Computed values

Within DFT-r2SCAN, an isolated Nb solute atom in C1 Hf3 N2 in No. 71 is found to have a solution energy of Nb of -0.80 eV, a Nb dissolution enthalpy under solute-saturated conditions of 0.18 eV and a V(cell with one Nb solute) − V(pristine cell) of -1.5 Å3. Within DFT-r2SCAN, an isolated Nb solute atom in In1 N1 Zr3 in No. 63 is found to have a solution energy of Nb of 0.37 eV, a Nb dissolution enthalpy under solute-saturated conditions of 0.37 eV and a V(cell with one Nb solute) − V(pristine cell) of -4.1 Å3. A dilute Nb solute in beta-V2N in P-31m was studied in DFT-r2SCAN, where its solution energy of Nb equals -0.04 eV, its Nb dissolution enthalpy under solute-saturated conditions equals 0.47 eV and its V(cell with one Nb solute) − V(pristine cell) equals 5.1 Å3. A dilute Nb solute in HfTa5C5 in C2/m was studied in DFT-r2SCAN, where its solution energy of Nb equals -0.71 eV, its Nb dissolution enthalpy under solute-saturated conditions equals -0.07 eV and its V(cell with one Nb solute) − V(pristine cell) equals 0.6 Å3. An isolated Nb solute atom in C2 N4 Ti9 in No. 165 was studied in DFT-r2SCAN, where its solution energy of Nb equals 0.02 eV, its Nb dissolution enthalpy under solute-saturated conditions equals 0.02 eV and its V(cell with one Nb solute) − V(pristine cell) equals 2.1 Å3. A dilute Nb solute in ScTi9N9 in P-1 was studied in DFT-r2SCAN, where its solution energy of Nb equals 0.32 eV, its Nb dissolution enthalpy under solute-saturated conditions equals 0.52 eV and its V(cell with one Nb solute) − V(pristine cell) equals 2.2 Å3. An isolated Nb solute atom in Hf3 N4 Ti1 in No. 166 was studied in DFT-r2SCAN, where its solution energy of Nb equals -0.89 eV, its Nb dissolution enthalpy under solute-saturated conditions equals 0.02 eV and its V(cell with one Nb solute) − V(pristine cell) equals -1.1 Å3. An isolated Nb solute atom in C1 N1 Zr2 in No. 166 was studied in DFT-r2SCAN, where its solution energy of Nb equals -0.90 eV, its Nb dissolution enthalpy under solute-saturated conditions equals 0.38 eV and its V(cell with one Nb solute) − V(pristine cell) equals -3.2 Å3. Within DFT-r2SCAN, an isolated Nb solute atom in Au1 Ta5 in No. 65 is found to have a solution energy of Nb of -0.56 eV, a Nb dissolution enthalpy under solute-saturated conditions of -0.49 eV and a V(cell with one Nb solute) − V(pristine cell) of 1.1 Å3. Within DFT-r2SCAN, an isolated Nb solute atom in Hf1 Rh1 Si1 in No. 62 is found to have a solution energy of Nb of -1.14 eV, a Nb dissolution enthalpy under solute-saturated conditions of -0.03 eV and a V(cell with one Nb solute) − V(pristine cell) of -3.1 Å3. Within DFT-r2SCAN, a dilute Nb solute in YHf2N3 in P-3m1 is found to have a solution energy of Nb of -0.13 eV, a Nb dissolution enthalpy under solute-saturated conditions of 0.33 eV and a V(cell with one Nb solute) − V(pristine cell) of -1.5 Å3. A dilute Nb solute in Mo4N3 in Imm2 was studied in DFT-r2SCAN, where its solution energy of Nb equals -1.23 eV, its Nb dissolution enthalpy under solute-saturated conditions equals 0.37 eV and its V(cell with one Nb solute) − V(pristine cell) equals 1.8 Å3. An isolated Nb solute atom in N1 Ti1 Zr2 in No. 71 was studied in DFT-r2SCAN, where its solution energy of Nb equals 0.54 eV, its Nb dissolution enthalpy under solute-saturated conditions equals 0.54 eV and its V(cell with one Nb solute) − V(pristine cell) equals 1.8 Å3. An isolated Nb solute atom in Hf1 N5 Ti5 in No. 12 was studied in DFT-r2SCAN, where its solution energy of Nb equals 0.29 eV, its Nb dissolution enthalpy under solute-saturated conditions equals 0.29 eV and its V(cell with one Nb solute) − V(pristine cell) equals 1.6 Å3. Within DFT-r2SCAN, a dilute Nb solute in Ti6CN2 in P42/mnm is found to have a solution energy of Nb of 0.41 eV, a Nb dissolution enthalpy under solute-saturated conditions of 0.41 eV and a V(cell with one Nb solute) − V(pristine cell) of 2.1 Å3. A dilute Nb solute in Hf3BN2 in Immm was studied in DFT-r2SCAN, where its solution energy of Nb equals 0.73 eV, its Nb dissolution enthalpy under solute-saturated conditions equals 1.00 eV and its V(cell with one Nb solute) − V(pristine cell) equals -2.2 Å3.